the splitting of surface-bound H₂O₂ into 2 surface-bound OH fragments on molybdenum(110) with a pre-existing chlorine coverage of 8.9 atoms per nm² (1.12 nm² cell) was studied in harmonic transition-state theory on optB88-vdW//rev-vdW-DF2 (remark: the same calculation in rev-vdW-DF2 missed its lab check on clean surfaces' barriers; an adsorbed state may be short-lived; only a state on top of the layer, and a chemisorbed one may have been missed; the barrier may be too high, as the path starts above the reactants' lowest state; the layer rearranges into a higher form than its reference, and a lower one may exist; the saddle is mainly another motion than the bond's breaking), where its log10 of the forward rate constant in s⁻¹ (200 °C) equals 0.8, its log10 of the forward rate constant in s⁻¹ (300 °C) equals 2.6 and its log10 of the forward rate constant in s⁻¹ (400 °C) equals 3.8.
the surface reaction Al(Me-amd)(C₂H₅)* ⟶ Al(C₂H₅)* + Me-amd* on an Al-terminated Ni₂Al₃(101̄1) slab (Me-amd: N,N'-dimethylacetamidinate) was studied in harmonic transition-state theory on optB88-vdW//rev-vdW-DF2 (remark: the same calculation in rev-vdW-DF2 missed its lab check on barriers; DFT didn't follow the whole path), where its log10 of the forward rate constant in s⁻¹ (200 °C) equals 2.0, its log10 of the forward rate constant in s⁻¹ (300 °C) equals 4.0, its log10 of the forward rate constant in s⁻¹ (400 °C) equals 5.5 and its log10 of the backward rate constant in s⁻¹ (300 °C, per site at unit coverages) equals 3.3.